Calculated properties

PBEsol predicts that Zn10SeSTe8 (space group C222) has a V/N of 26.4 Å³/atom.
WC gives Cl6Li2RbY (space group R-3) (remark: doubtful: it includes the strain energy of another functional's geometry) a formation energy of -2.13 eV per atom.